Simulation summary

According to DFT-r2SCAN, C on O's site near the interface of amorphous HfO2 on amorphous InGa3Zn2O8 (0.1 Å into the amorphous HfO2 from interface 1) (remark: one site in one model; one charge is only metastable; the same calculation in HSE06 missed its lab check) has a transition level above valence band of amorphous InGa3Zn2O8 (-1/-2) of 2.18 eV.
According to G0W0@ωB97X-D3(BJ)//ωB97X-D3(BJ), gaseous InMe(OtBu) (name: (tert-butoxo)(methyl)indium) (remark: not checked against measurements) has a binding energy of occupied level 13 (counted from the highest, with levels of like energy grouped) of 15.4 eV, a binding energy of occupied level 14 (counted from the highest, with levels of like energy grouped) of 17.8 eV, a binding energy of occupied level 15 (counted from the highest, with levels of like energy grouped) of 21.7 eV, a binding energy of occupied level 16 (counted from the highest, with levels of like energy grouped) of 22.2 eV, a binding energy of occupied level 17 (counted from the highest, with levels of like energy grouped) of 23.7 eV and a binding energy of occupied level 18 (counted from the highest, with levels of like energy grouped) of 24.2 eV.
According to PBE0-D3(BJ)//ωB97X-D3(BJ), the gas-phase reaction B(CH3)2(NH2) + NH3 → B(CH3)(NH2)2 + CH4 (remark: the same calculation in ωB97M-V missed its lab check on activation energies) has an activation enthalpy at 298 K (from separated reactants, singlet path) of 152.6 kJ/mol.
At the r2SCAN+rVV10 level, (Ga, La)-codoped w-AlN with Ga on 4.17% and La on 4.17% of cation sites (0 GPa, one Al44Ga2La2N48 quasirandom supercell, spatially uniform +P to −P switching through P6_3/mmc) (remark: this method missed its lab check; real films switch at far lower fields) shows an intrinsic coercive field from the path's steepest slope (forward) of 33.7 MV/cm and an intrinsic coercive field from the path's steepest slope (backward) of 33.9 MV/cm.
At the r2SCAN+rVV10 level, a C atom (in C2H5Zn; bonded to 2 H, C and Zn) of the adsorbed product of the step O-H* + ZnEt2 → O-ZnEt* + C2H6 on hydroxylated wurtzite ZnO(10-10), with 3.0 terminal OH, 3.0 bridging OH and 3.0 H2O per nm² (coverage 0.75 per nm²) (remark: the product may have lower forms) shows a bond length C-H of 1.10 Å, a bond length C-C of 1.53 Å, a bond length C-Zn of 1.94 Å and a height above the adsorbate-free surface's top heavy atom of 1.9 Å.
At the PBEsol on HSE06 geometries level, a defect pair of a carbon atom occupying an oxygen lattice site and a carbon atom occupying an oxygen lattice site in baddeleyite (ZrO2) (charge -1, spin 1/2, on the O site with 4 Zr at a mean 2.21 Å and the O site with 3 Zr at a mean 2.09 Å, about C1 symmetry, nucleus: C with 1 C at 1.44 Å and 3 Zr at 2.17 to 2.26 Å, part of the defect and with the most spin) (remark: this charge is never the stable one) shows an isotropic ¹³C hyperfine coupling a of 10.4 MHz, an axial ¹³C hyperfine coupling b (A∥ = a + 2b) of 23.8 MHz and a net spin on the atom (in its Voronoi cell) of 0.305 electrons.
At the rev-vdW-DF2 level, a bilayer of GaSe-type Ga2SSe (S-Ga-Ga-Se from the bottom) on PtSe2 in AbC BaaB stacking (anion positions in capital letters, lowest plane first, strained to remove the lattice mismatch) (remark: not checked against measurements) shows a valence band maximum relative to the vacuum above of -5.418 eV and a conduction band minimum relative to the vacuum above of -4.199 eV.
According to RPBE//rev-vdW-DF2, the dissociation of adsorbed Ir(cyclo[C(CHCH3)CHCHCHCH]) into adsorbed Ir and adsorbed cyclo[C(CHCH3)CHCHCHCH] on Ir(111) precovered with 3.9 N per square nanometre (slab area 1.03 × 10⁻¹⁴ cm² per cell) (remark: this method puts whole depositions too far uphill) has a reaction energy (each species adsorbed separately) of 0.80 eV.
According to r2SCAN+rVV10, a polar o-phase (Pca21) ZrO2 (111) film with 6 layers of metal ions and vacuum on both sides (polar c axis, 1 OH⁻ and 1 H⁺ on the positive and negative faces respectively, doping 2 La_Zr and 1 O vacancy per 46 Å², dopants at the negative-face surface cation layer) (remark: not checked against measurements; includes a lasting rearrangement of the host; sensitive to the arrangement of H) has a change on doping in the vacuum-level step (polarization's positive face minus polarization's negative face) of 0.59 eV.
According to DFT-HSE06, an iridium atom occupying a silicon lattice site in β-Si3N4 (space group P63/m) (charge 0, spin 1/2, about Cs symmetry, nucleus: N with 3 Si at 1.72 Å, 4.41 Å from the atom with the most spin) has a net p spin on the atom (in its PAW sphere) of 0.010 electrons.
According to LAK on r2SCAN geometries, an In atom (bonded to 5 O; to 6 O without the defect; 2.36 Å from the defect) at an O vacancy holding one H (charge -1; as H on metal; the missing O was bonded to 2 In and 2 Zn; nearest metals Zn at 1.8 Å, Zn at 1.9 Å, In at 2.4 Å, In at 3.1 Å and Zn at 3.5 Å) in amorphous In-Ga-Zn oxide (In:Ga:Zn = 2:1:3) (remark: such values missed their lab check, which had only other elements; a learned potential made the glass; the structure isn't a minimum in HSE06; it may ionize in a larger cell; metals trap two of the electrons, and in HSE06 such forms are almost never as stable as charge +1; the sign means little, as η is near 1) has a quadrupole coupling C_Q of ¹¹⁵In of 197 MHz.
At the r2SCAN+rVV10 level, the etch step (*O)3Si(OCH3) + HF(g) + HF(g) → (*O)2SiF(OCH3) + *OH + HF(g) (HF breaking the Si-O back bond, with a second HF as the proton's relay) on α-cristobalite SiO2(101) with 4.9 OCH3 per 100 Å² (simulation box with 1.63 nm² in-plane area) shows a lower bound on the transition state's imaginary frequency of 303 cm-1.
At the r2SCAN with a full core hole level, an O atom (of a hydroxyl; neighbours In at 2.15 Å (which has 6 O), In at 2.19 Å (6 O), In at 2.48 Å (6 O); H at 0.964 Å; 0.96 Å from the defect) at interstitial H (charge +1; as a hydroxyl; nearest metals In at 2.6 Å, Zn at 2.7 Å, In at 2.8 Å, Ga at 3.0 Å and In at 3.1 Å) in low-density a-InGaZnO4 (ρ = 5.53 g/cm³) (convolved with a 1 eV broadening function, energies calibrated on the observed peak of ZnO) (remark: not checked against measurements; a learned potential made the glass) shows a peak cross-section of the O K-edge absorption (1st of 2 peaks) of 1.44 Mb and a peak cross-section of the O K-edge absorption (2nd of 2 peaks) of 0.89 Mb.
At the rev-vdW-DF2 level, C2H2(a) → CHC(a) + H(a) on CoSi2(110)-Co/Si (remark: this method missed its lab check) shows an activation barrier from the adsorbed reactant of 1.83 eV and an energy of the transition state relative to the gas-phase reactant of -0.82 eV.
At the PBE0-D3(BJ)//ωB97X-D3(BJ) level, gaseous Fe(C2Me2)(CO)4 (name: (2-butyne)tetracarbonyliron) (remark: not checked against measurements; the double hybrid and the other functionals disagree) shows a vertical ionization energy of 7.84 eV, an adiabatic ionization energy of 6.99 eV and an adiabatic electron affinity (the anion is in loosely held pieces) of 1.27 eV.
At the DFT-r2SCAN level, Cl on S's site next to O on S's site in 2H-MoS2 (space group P63/mmc) (2H polytype, at the measured lattice, charge 0, Cs symmetry) shows a mean distance from O to 3 Mo neighbours (for the defect's O) of 2.047 Å and a net spin moment of 1 μB.